Computed values

Q: What does LAK on r²SCAN geometries give for a Ga atom (neighbours O at 1.84, 1.84, 1.85 and 1.86 Å; nearest metal Zn at 3.02 Å; 2.39 Å from the defect) at interstitial H (charge +1; as a hydroxyl; nearest metals Ga at 2.4 Å, Zn at 2.5 Å, Ga at 3.1 Å, Ga at 3.2 Å and Ga at 3.3 Å) in amorphous In-Ga-Zn oxide (In:Ga:Zn = 1:4:1) (remark: such values missed their lab check; a learned potential made the glass; includes a lasting rearrangement of the glass)?
A: The C_Q (e²qQ/h) of ⁷¹Ga is 10.4 MHz and the electric field gradient asymmetry parameter is 0.64.

Q: What does r²SCAN molecular dynamics give for the recoil ejection of Co from the surface of clean Co(0001) surface (kick along the outward normal to the Co atom, which has 9 Co-Co bonds to the surface and is outermost, 0.63 nm² cell at 0 K, one trajectory after a recoil of 6.708 eV)?
A: The Co kinetic energy perpendicular to the surface at 108.7 fs is 1.03 eV, the Co kinetic energy perpendicular to the surface at 140.84 fs is 0.69 eV and the Co kinetic energy perpendicular to the surface at 175.39 fs is 0.52 eV.

Q: What does harmonic transition-state theory on RPBE//rev-vdW-DF2 give for the reaction BI3* → BI2* + I* on Mo(110) (remark: no saddle, as the path falls straight to the products; a reactant or product has no intact minimum; further bonds break past the saddle)?
A: The log10 of the forward rate coefficient in s⁻¹ at 200 °C is 12.4, the log10 of the forward rate coefficient in s⁻¹ at 300 °C is 12.5, the log10 of the forward rate coefficient in s⁻¹ at 400 °C is 12.6 and the log10 of the reactive sticking probability at 300 °C is -1.4.

Task: estimate the ωB97X-D3(BJ) result for the reactant complex of the gas-phase ligand exchange IrCl3 + SiH(CH3)3 → IrHCl2 + SiCl(CH3)3 (triplet).
Answer: Ir–Cl distance (bond broken in the reaction) 2.22 Å, Ir–Cl Mayer BO (bond cleaved in the reaction) 1.00, Si–H distance (bond broken in the reaction) 1.90 Å, Si–H Mayer BO (bond cleaved in the reaction) 0.30, r_Ir–H (bond formed during the reaction) 1.62 Å and MBO(Ir–H) for the bond formed during the reaction 0.60

Q: What does transition-state theory on HSE06-D3(BJ)//r²SCAN+rVV10 give for the reaction O-SiHMe2* + NH3 → O-SiMe2(NH2)* + H2 (co-reactant's ligand exchange; following O-H* + SiH2Me2 → O-SiHMe2* + H2; the grafted Si is bonded to one O of the surface) on OH-terminated α-cristobalite SiO2(101) with 4.9 OH nm⁻² as single silanols (1.63 nm² cell) (remark: r2SCAN+rVV10 missed its lab check on barriers)?
A: The log_10 r for barrier crossing from the gas phase (r in s⁻¹ per unoccupied site, p = 1 Torr, T = 100 °C) is -8.8, the log_10 r for barrier crossing from the gas phase (r in s⁻¹ per unoccupied site, p = 1 Torr, T = 200 °C) is -6.8, the log_10 r for barrier crossing from the gas phase (r in s⁻¹ per unoccupied site, p = 1 Torr, T = 300 °C) is -5.6, the log_10 r for barrier crossing from the gas phase (r in s⁻¹ per unoccupied site, p = 1 Torr, T = 400 °C) is -4.7, the log10 k for the surface reaction of the adsorbed reactant (k in s⁻¹, 100 °C) is -7.6 and the log10 k for the surface reaction of the adsorbed reactant (k in s⁻¹, 200 °C) is -3.8.

Q: What does HSE06-D3(BJ)//r²SCAN+rVV10 give for the reaction Si2H6(g) → SiH3* + SiH3* (dissociative adsorption) at two atoms of one trimer (bare As and bare As) on clean (2×2)-reconstructed InAs(111)B surface (1.92 nm² cell) (remark: not checked against measurements)?
A: The adsorption energy prior to reaction, negative for binding is -0.64 eV and the reaction energy from separated reactants to product is -0.88 eV.

Task: estimate the HSE06 on r²SCAN geometries result for a Zn atom (bonded to 3 O; to 4 O without the defect; 2.50 Å from the defect) at interstitial H (charge -1; as a hydroxyl; nearest metals Zn at 2.2 Å, Zn at 2.3 Å, Zn at 2.3 Å, Zn at 2.4 Å and Zn at 2.5 Å) in amorphous Ga-Zn oxide (Ga:Zn = 1:5) (remark: such values missed their lab check; a learned potential made the glass; it may ionize in a larger cell; metals trap two of the electrons, and in HSE06 such forms are almost never as stable as charge +1).
Answer: ⁶⁷Zn quadrupolar coupling constant C_Q -18.0 MHz

Q: What does r²SCAN+rVV10 give for non-centrosymmetric orthorhombic Pca21 Hf0.5Zr0.5O2 with Se on 6.25% of the anion positions (stress-free, one quasi-random Hf16Zr16O60Se4 cell)?
A: The average QTAIM atomic charge of Hf is 2.68 e, the average QTAIM atomic charge of Zr is 2.64 e, the average QTAIM atomic charge of O is -1.35 e and the average QTAIM atomic charge of Se is -1.04 e.